Computed values

Crystal & Symmetry & Functional & Calculated Eg [eV] \\
\hline
petedunnite (CaZnSi2O6) & C2/c & GW (G₀W₀@r2SCAN) & 7.35 \\
perovskite potassium trifluorocuprate(II) & I4/mcm & r2SCAN+rVV10 & 1.18 \\